| Crystal | Symmetry | Functional | Density [g/cm³] |
|---|---|---|---|
| tetragonal Cr₂CuBiO₈ | I-4m2 | r2SCAN+U | 5.38 |